Formula  System  Functional  Specific surface energy [J/m2]
cubic aluminium arsenide(110) slab  12.2 Å thick layer  PET-MAD-S 1.6 (machine-learned potential)  0.8